Simulation summary

We ran r2SCAN meta-GGA on tetragonal Ti<sub>3</sub>MoZn<sub>2</sub> (P4/mmm) and found that its cell volume per atom is 15.6 Å³/atom.
We ran r²SCAN with spin–orbit coupling on Fe6NiPt (Cmmm) and found that its magnetocrystalline anisotropy K is 2.18 MJ/m³, its magneto-crystalline anisotropy energy E<sub>MCA</sub> is 0.19 meV per magnetic atom, its anisotropy field is 2.5 T, its magnetic hardness parameter κ is 0.75, its theoretical maximum energy product is 964 kJ/m³ and its spin magnetization μ₀M is 2.20 T.